DFT (PBEsol) predicts that ordered Ba₀.₅Ca₀.₅HfO₃ (P4/mmm) has a bulk modulus B0 of 170 GPa.
DFT (PBEsol) predicts that Ti₂TaW₃ (P3m1) (+1.6% biaxial strain in the (0001) plane, other dimensions held) has a density of states within about 0.2 eV of the Fermi energy of 1.101 states/eV per atom, an E_strain of 11.81 meV/atom and an average of the two in-plane principal stresses (tension taken as positive) of 7.640 GPa.
DFT (PBEsol) predicts that Cs₂Ag₂TiSe₄ (P4₂/mcm) (on the lattice of Cs2Ag2TiS4) has a min. optical phonon freq. at Γ (imag. as negative) of 38.64 cm-1, an orientationally averaged electronic relative permittivity εr,∞ of 6.258 and an orientationally averaged refractive index in the long-wavelength limit of 2.502.
DFT-LDA gives InLiO (P4/mmm) (+0.8% biaxial strain in the (110) plane) (remark: without LO-TO splitting) a highest optical phonon frequency at Γ of 375 cm-1.
r2SCAN meta-GGA predicts that Y₂InN₃ (I4/mmm) has a calculated smallest valence-to-conduction band gap at the same k-point of 1.257 eV.
HSE06@PBE gives LiSrP (P6̄2m) (on the lattice of LiBaP) a calculated smallest valence-to-conduction band gap at the same k-point of 2.206 eV.
DFT (PBE) gives LiCo₆Bi₄ (P6̄m2) a density ρ of 10.17 g/cm^3, an average nearest-neighbour interatomic distance of 2.579 Å, an a of 7.398 Å, a lattice constant c of 4.123 Å and an avg. 1NN shell distance (Bi site) of 2.666 Å.
DFT (PBE) predicts that Ga2ScN3 (P63mc) has a θD from elastic constants of 531.9 K.
DFT (PBEsol) predicts that ordered Si₀.₅Ge₂.₅N₄ (Pm) (+3% biaxial strain in the (001) plane, other dimensions held) has a hole effective mass (harmonic mean over directions) of 1.383 m_0, an E_strain of 29.10 meV/atom and an average of the two in-plane principal stresses (tension taken as positive) of 12.38 GPa.
HSE06 hybrid DFT gives ordered Ge₀.₂₅Si₀.₇₅O₂ (Cmmm) (+1.6% biaxial strain in the (001) plane) a calculated smallest valence-to-conduction band gap at the same k-point of 5.790 eV.
rigid-ion Morse (force field) predicts that ordered SrZr₀.₅Ti₀.₅O₃ (I4/m) has a mean atomic volume of 13.1 Å^3/atom.
r2SCAN meta-GGA gives Li₂PNO₂ (Cmc2₁) (+2% biaxial strain in the (010) plane) (remark: doubtful) a hole effective mass (harmonic mean over directions) of 6.822 m_0.